Computed values

## α-cristobalite SiO2(101) with 4.9 single silanols per nm², reaction O-Si(SiCl3)Cl2* + H2 → O-SiH(SiCl3)Cl* + HCl (co-reactant's ligand exchange; following O-H* + Si2Cl6 → O-Si(SiCl3)Cl2* + HCl; the grafted Si is bonded to one O of the surface; SiCl3 = trichlorosilyl), 1.63 nm² cell
r²SCAN+rVV10 results
highest occupied level of the slab relative to the vacuum level before the reaction: -7.78 eV
slab ε<sub>LUMO</sub> referenced to the vacuum level (before reaction): -1.76 eV
change in outward dipole moment per cell from the initial surface to the transition state: 0.19 e Å

## (2×1)-reconstructed Si(100) surface with each dimer atom capped by a single F, etch step (*Si)SnF3 → *SiF + SnF2(g) (SnF2 leaving; once the site has reacted with 2 F2; Sn in place of the reacting Si atom), in-plane cell area of 1.18 nm²
r²SCAN+rVV10 results
remark: its k-points omit Γ, so the gap may be too wide
highest occupied level of the slab relative to the vacuum level before reaction: -7.17 eV
position of the slab's lowest empty level prior to reaction, with the vacuum level set to zero: -5.54 eV